DFT results

Formula	Symmetry	Functional	Result
Co2Mg2Ge	P4/mbm, no. 127	PBEsol	density of electronic states g(E) within roughly 0.2 eV on either side of the Fermi level 0.743 states/eV per atom; spin polarisation in the vicinity of the Fermi level 2.41 %; GH 54.55 GPa; Young's modulus E in the Hill approximation 140.9 GPa; elastic constant C11 201.0 GPa; elastic constant C12 131.3 GPa
TiTa3C2Ge2	P3m1, no. 156	PBEsol	density of electronic states g(E) within roughly 0.2 eV on either side of the Fermi level 0.441 states/eV per atom; GH 97.04 GPa; Young's modulus E in the Hill approximation 251.8 GPa; elastic constant C11 287.5 GPa; elastic constant C12 148.6 GPa; elastic constant C13 173.5 GPa